Simulation summary

formula	case	functional	remark	result
gaseous B(tBu)Cl2	name: (tert-butyl)dichloroborane	binary-encounter-Bethe (BEB) theory on G0W0 levels//ωB97X-D3(BJ)	not checked against measurements	rate coefficient for ionization by electron impact (Maxwell–Boltzmann distribution, k_BT_e = 2 eV) 2.9e-16 m³/s; rate coefficient for ionization by electron impact (Maxwell–Boltzmann distribution, k_BT_e = 3 eV) 3.1e-15 m³/s; rate coefficient for ionization by electron impact (Maxwell–Boltzmann distribution, k_BT_e = 5 eV) 2.3e-14 m³/s; rate coefficient for ionization by electron impact (Maxwell–Boltzmann distribution, k_BT_e = 10 eV) 1.3e-13 m³/s
single W adatom on Mo(110) with Ga in a quarter of its top layer	-	transition-state theory on r2SCAN+rVV10	not checked against measurements; the added element's arrangement is assumed	per-path rate constant for hopping in the lowest-barrier direction at 25 °C 2.8e-14 s⁻¹; per-path rate constant for hopping in the lowest-barrier direction at 100 °C 4.2e-09 s⁻¹; per-path rate constant for hopping in the lowest-barrier direction at 250 °C 0.0033 s⁻¹; per-path rate constant for hopping in the lowest-barrier direction at 400 °C 6.1 s⁻¹
amorphous In-Ga-Zn-O (In:Ga:Zn = 2:1:2)	O atom (bonded to 1 In and 2 Ga; 3.89 Å from the defect) at interstitial H (charge +1; as a hydroxyl; nearest metals Zn at 2.5 Å, Zn at 2.5 Å, Ga at 2.5 Å, In at 2.7 Å and In at 3.2 Å)	r2SCAN	such values missed their lab check; a learned potential made the glass	¹⁷O quadrupole coupling constant (C_Q) 5.63 MHz; EFG tensor asymmetry 0.25
β-Ga<sub>2</sub>O<sub>3</sub> (space group C2/m) doped with 1.6×10²¹ cm⁻³ Bi (4.17% substitution on the Ga sublattice)	uncharged dopants in a regular array, each next to 6 oxygen atoms, r2SCAN lattice as before doping, mirror-only site symmetry, SOC ignored	LAK on r2SCAN geometries	not checked against measurements; the conduction band edge is ill-defined	doping-induced shift of the lowest level of the split conduction band edge -2.110 eV; spectral weight (split conduction band edge, lowest level) 24 %; conduction band edge shift ΔE<sub>c</sub> on doping (second-lowest split level) 0.395 eV; unfolded spectral weight of the second-lowest component of the split conduction band minimum 74 %